According to r2SCAN+rVV10, AgBi3 [Im-3m] has a magnetic moment of 0.0 μB per atom. At the r2SCAN+rVV10 level, Ag5TiS4 [Cm] shows a magnetic moment of 0.0 μB per atom. At the r²SCAN level, orthorhombic SiS2 [Ibam] shows a magnetic moment of 0.0 μB per atom. According to r²SCAN, Cu2NbO3 [P1] has a magnetic moment of 0.0 μB per atom.